Computed values

| crystal | system | functional | remark | vacuum-aligned VBM at Γ (upper-side vacuum) [eV] | projected weight of the highest-energy valence band state on layer 1 from the bottom [%] | projected weight of the highest-energy valence band state on layer 2 from the bottom [%] | projected weight of the highest-energy valence band state on layer 3 from the bottom [%] | projected weight of the highest-energy valence band state on layer 4 from the bottom [%] | projected weight of the highest-energy valence band state on layer 5 from the bottom [%] |
|---|---|---|---|---|---|---|---|---|---|
| 5-layer stack of WSe2 in AbA BcB CbC BaB AbA stacking | stacking written from the bottom layer up, anion sites capitalized | HSE06 on r²SCAN+rVV10 geometries | not checked against measurements | -5.272 | 3 | 16 | 35 | 36 | 10 |